Calculated properties

tetragonal Mg4In5Ga (space group P4/mmm) by DFT-PBEsol → bulk elastic modulus 46 GPa
cubic IrRhZnSi (space group F-43m) by DFT-PBEsol → bulk elastic modulus 252 GPa
cubic TiOsRuSi (space group F-43m) by DFT-PBEsol → bulk elastic modulus 282 GPa
triclinic Ta8PdPt (space group P-1) by DFT-PBEsol → bulk elastic modulus 221 GPa
monoclinic YLuBi2O8 (space group C2) by SevenNet-0 (machine-learned potential) → bulk elastic modulus 113 GPa
hexagonal Mn5Ni (space group P-62m) by MACE-MPA-0 (machine-learned potential) → bulk elastic modulus 127 GPa
tetragonal YCu4Al2 (space group I4/mmm) by DFT-PBEsol → bulk elastic modulus 121 GPa
orthorhombic InGaSe2 (space group Pmma) by PET-MAD-S 1.6+D3(BJ) (machine-learned potential) → bulk elastic modulus 30 GPa
AgCu3 (space group Imma) by PET-OMat-S (machine-learned potential) → bulk elastic modulus 123 GPa
tetragonal BaZnTiSe4 (space group P4/nbm) by DFT-PBEsol → bulk elastic modulus 30 GPa
orthorhombic Zr3C2 (space group Immm) by DFT-r2SCAN → bulk elastic modulus 165 GPa
tetragonal Ti2Ni2Ga (space group P4/mbm) by DFT-PBEsol → bulk elastic modulus 165 GPa